Σ55 (756)[11-2] symmetric tilt grain boundary in bcc Nb by r²SCAN -> minimum Nb-Nb distance 2.47 Å